Simulation summary

[HSE06 ΔSCF on HSE06+D3(BJ) geometries] non-crystalline HfO₂ on top of a single MoS₂ monolayer, O atom (bonded to 2 Hf at 1.89 to 2.07 Å with an angle of 144°; 0.0 Å from the defect's centre; 2.0 Å into the amorphous HfO2 from the interface) at an O dangling bond (backed by one Hf) (charge -1; 2.0 Å into the amorphous HfO2 from the interface) in a stack (remark: atoms' shifts narrowly missed their lab check; one small model of the interface): O 1s chemical shift from the average binding energy in the bulk-like region of the amorphous HfO₂ in the absence of the defect = -1.46 eV